DFT results

formula & space group & system & theory & min. optical phonon freq. at Γ (imag. as negative) [1/cm] \\
\hline
Cd$_{2}$O$_{4}$SnZn & Pm & - & MACE-MPA-0+D3(BJ) (machine-learned potential) & 44.11 \\
BaSrPd4Bi4 & C2/m & - & PET-OMAD-S (machine-learned potential) & 37.12 \\
GaInSeTe & R3m & ε$_{biax}$ = +1.5% in the (0001) plane, all other strains zero & PET-OMAD-S+D3(BJ) (machine-learned potential) & 28.57 \\
Cd$_{2}$Se$_{2}$SnTe & P-3m1 & - & SevenNet-l3i5 (machine-learned potential) & -40.59 \\